First-principles data

Compound & Symmetry & Case & Method & Remark & Result \\
\hline
NiAl & Pm-3m & Co migration by the vacancy mechanism, on Ni's site, paired with a vacancy of Ni & DFT (r2SCAN) & - & Q_B(Co, TS) from Bader charge analysis -0.79 e; m_Co at the TS 1.59 μB; relaxation volume at the saddle point 2.1 Å³; shortest Co–Al separation in the transition-state geometry 2.38 Å; shortest Co–Ni separation in the transition-state geometry 2.43 Å \\
In-Ga-Zn oxide (amorphous, 3:1:1 metal atomic ratio) & - & O atom (bonded to 2 In, 1 Ga and 1 Zn at 1.84 to 2.32 Å), no defects, quench #3 & HSE06 on r2SCAN geometries & such values missed their lab check; a learned potential made the glass & ¹⁷O NMR quadrupolar coupling parameter C_Q -2.88 MHz \\
amorphous SiO2 with 4.1 OH per nm² & - & reaction O-H* + MoOCl4 → O-MoCl4(OH)*, 1.45 nm² cell & r2SCAN+rVV10 & this method missed its lab check on barriers; one patch of a glass that a learned potential made; the slab has a lower form & activation barrier relative to the adsorbed state 0.85 eV; TS energy relative to separated reactants -0.11 eV \\
the gas-phase reaction CoCp(CO) + C6H5OH → CoH(OC6H5)Cp(CO) & - & second reactant: a molecular model of a phenolic hydroxyl; surface modeled: an oxidised carbon mask, or a resist & PBE0-D3(BJ)//ωB97X-D3(BJ) & not checked against measurements & ΔH of reaction at 298 K 36.3 kJ mol⁻¹ \\